Calculations on AcCuF6 (C2/m) with HSE06 yield a shortest Ac–X distance (X in the first shell) of 2.671 angstrom and a maximum distance from Ac to its first-shell neighbors of 2.701 angstrom.